Calculated properties

bare Ta(110), surface Ta atom (bonded to H and 10 Ta, and to N of the adsorbate; level with the adsorbate-free surface's top heavy atom) beside the adsorbed product of the step NH3 → NH2* + H* (NH3 dissociates at a bond to H), coverage 0.81 per nm² by r2SCAN+rVV10 (remark: the product may have lower forms) → Ta-H bond distance 2.06 Å, lower end of the Ta–Ta bond-length range 2.81 Å, max. Ta-Ta bond distance 3.28 Å, tantalum–nitrogen bond distance to the adsorbate 2.31 Å
(101) surface of α-cristobalite SiO2 with 4.9 Q³ silanols/nm², band of the Si-O stretch of OH bonded to Si (mixed with the symmetric N-C stretch of CH3 bonded to N; the higher in wavenumber of 2 such; one mode per cell) at the reacting site before the step O-Mo(NMe2)3* → O-MoH(NMe2)2* + MeN=CH2 (earlier: Mo(NMe2)4 binds at O-H and loses NMe2 as HNMe2), in-plane cell area of 1.6 nm² by PBEsol (remark: such values missed their lab check in r2SCAN+rVV10) → ω_harm 949 1/cm
a-InGaZnO (In:Ga:Zn = 2:1:2), 11 O atoms (those within 4 Å of the defect) at an O vacancy (charge 0; the missing O was bonded to 2 In and 1 Zn; nearest metals In at 1.7 Å, In at 1.9 Å, Zn at 2.0 Å, Zn at 2.9 Å and Ga at 3.6 Å) by r2SCAN (remark: not checked against measurements; a learned potential made the glass) → mean initial-state O 1s core-level shift (CLS) in binding energy vs. the same atoms without the defect 0.07 eV
rutile SnO2 [P42/mnm], Rh on Sn's site, charge +1, spin 1, about D2h symmetry, nucleus: O with 1 Rh at 1.95 Å and 2 Sn at 2.14 Å, 1.95 Å from the atom with the most spin, mean of 2 alike by PBEsol on HSE06 geometries → isotropic hyperfine parameter a for ¹⁷O -2.30 MHz, ¹⁷O anisotropic HFCC A_aniso (A∥ = A_iso + 2A_aniso) -9.32 MHz, net spin within the atom's Voronoi cell 0.159 electrons